DFT results

[PBE0] monoclinic O2Zr (space group P21/c), complex formed by a F interstitial and a F atom occupying an O lattice site (remark: F_O–F_i can rearrange into a lower defect; F_i can rearrange into a lower defect): pairing energy (> 0 is attractive) for F(O) (q = +1) + F(i) (q = -1) → (F(O)–F(i)) (q = 0) = 0.67 eV, pairing energy (> 0 is attractive) for F(O) (q = 0) + F(i) (q = -1) → (F(O)–F(i)) (q = -1) = 0.62 eV